Co3Zn2Ge2 (R-3m) by GGA-PBEsol → frequency of the lowest Γ-point optical mode (negative values denote imaginary frequencies) 104.0 cm⁻¹
NbFe₂In (Fm-3m) by GGA-PBEsol → frequency of the lowest Γ-point optical mode (negative values denote imaginary frequencies) 190.9 cm⁻¹
FePt₃Ga (C2/c) by GGA-PBEsol → frequency of the lowest Γ-point optical mode (negative values denote imaginary frequencies) 53.43 cm⁻¹
InGaAlP3 (Cmc21) by GGA-PBEsol → frequency of the lowest Γ-point optical mode (negative values denote imaginary frequencies) 52.59 cm⁻¹
CoNiCu₄ (R-3m) by SevenNet-l3i5 (machine-learned potential) → frequency of the lowest Γ-point optical mode (negative values denote imaginary frequencies) -26.08 cm⁻¹
ordered In₀.₅Al₀.₅Cl₃ (C2) by MACE-MPA-0+D3(BJ) (machine-learned potential) → frequency of the lowest Γ-point optical mode (negative values denote imaginary frequencies) 79.72 cm⁻¹
BaYZn₂Ge₂ (P-3m1) by PET-OMat-S (machine-learned potential) → frequency of the lowest Γ-point optical mode (negative values denote imaginary frequencies) 50.78 cm⁻¹
La₅YAs₆ (C2/m) by PET-OMAD-S (machine-learned potential) → frequency of the lowest Γ-point optical mode (negative values denote imaginary frequencies) 65.69 cm⁻¹
AgCuAl₄ (P3m1) by GGA-PBEsol → frequency of the lowest Γ-point optical mode (negative values denote imaginary frequencies) 65.98 cm⁻¹
BaCaZnIn (F-43m) by PET-OMat-S (machine-learned potential) → frequency of the lowest Γ-point optical mode (negative values denote imaginary frequencies) 55.20 cm⁻¹
Ba₂InTe₄ (P2₁/m) by GGA-PBEsol → frequency of the lowest Γ-point optical mode (negative values denote imaginary frequencies) 34.91 cm⁻¹
La₆CN₂ (P-1) by GGA-PBEsol → frequency of the lowest Γ-point optical mode (negative values denote imaginary frequencies) 63.18 cm⁻¹
VWFe₂ (P4/mmm) by PET-OMat-S (machine-learned potential) → frequency of the lowest Γ-point optical mode (negative values denote imaginary frequencies) 129.8 cm⁻¹
Ta₄Mn (I4/m) by MACE-MPA-0 (machine-learned potential) → frequency of the lowest Γ-point optical mode (negative values denote imaginary frequencies) 102.0 cm⁻¹
Hf2CrIn (P4/mmm) by GGA-PBEsol → frequency of the lowest Γ-point optical mode (negative values denote imaginary frequencies) 84.91 cm⁻¹
RhCu5 (Cmmm) by GGA-PBEsol → frequency of the lowest Γ-point optical mode (negative values denote imaginary frequencies) 145.4 cm⁻¹
InTiF₅ (Imm2) by GGA-PBEsol → frequency of the lowest Γ-point optical mode (negative values denote imaginary frequencies) 20.57 cm⁻¹
WPtAu (P4/nmm) by PET-OMat-S (machine-learned potential) → frequency of the lowest Γ-point optical mode (negative values denote imaginary frequencies) 31.96 cm⁻¹
InGa₂As₂Sb (Cm) by GGA-PBEsol → frequency of the lowest Γ-point optical mode (negative values denote imaginary frequencies) 53.04 cm⁻¹
Cs₂Rb₂OAt₂ (I4/mmm) by PET-MAD-S 1.6 (machine-learned potential) → frequency of the lowest Γ-point optical mode (negative values denote imaginary frequencies) 27.75 cm⁻¹
Ti₃C₂N (Immm) by GGA-PBEsol → frequency of the lowest Γ-point optical mode (negative values denote imaginary frequencies) 268.5 cm⁻¹
lithium platinate (Li₂PtO₃) (C2/m) by GGA-PBEsol → frequency of the lowest Γ-point optical mode (negative values denote imaginary frequencies) 147.1 cm⁻¹
W2TiSiC4 (P3m1) by PET-MAD-S 1.6 (machine-learned potential) → frequency of the lowest Γ-point optical mode (negative values denote imaginary frequencies) 67.33 cm⁻¹
Ca₄La (R-3m) by PET-OMat-S (machine-learned potential) → frequency of the lowest Γ-point optical mode (negative values denote imaginary frequencies) 32.83 cm⁻¹